LDA predicts that a nitrogen dopant on a carbon site (N_C) in RbC₂O₂ [P1̄] (site fraction 1/12) has a total magnetic moment per cell of 1 μB and a largest local spin magnetic moment μ_spin of 0.294 μB.